formula, space group, theory, shear modulus [GPa], Young's modulus [GPa]
Tl2AlTa2VO10, Pna21, r²SCAN, 37, 92